{"compound": "CoNb2O6", "space_group": "P42/mnm", "method": "r2SCAN+rVV10", "ρ [g/cm^3]": 5.56, "decomposition energy ΔEd (compound minus competing phases) [meV/atom]": 22, "atomisation energy per atom [eV atom⁻¹]": 6.52, "experiment": "CoNb2O6 (Pbcn): density 5.56 g/cm³"}
{"compound": "Zr2TaSi2", "space_group": "P4/mbm", "method": "r²SCAN", "ρ [g/cm^3]": 7.91, "decomposition energy ΔEd (compound minus competing phases) [meV/atom]": -12, "atomisation energy per atom [eV atom⁻¹]": 6.62, "density of states at the Fermi level [per eV per atom]": 0.35}
{"compound": "K2Al2Sb2O7", "space_group": "P-3m1", "method": "r²SCAN", "bulk elastic modulus [GPa]": 52}
{"compound": "(001) orthorhombic distrontium silicide surface", "space_group": "Pnma", "method": "r2SCAN+rVV10", "γ_surf [J m⁻²]": 0.68}